Calculated properties

| crystal | symmetry | functional | shear modulus G [GPa] | Young's modulus of elasticity [GPa] |
|---|---|---|---|---|
| intermetallic CaMg<sub>4</sub>Pd<sub>2</sub> | P4<sub>2</sub>/mnm | DFT-r2SCAN | 21 | 57 |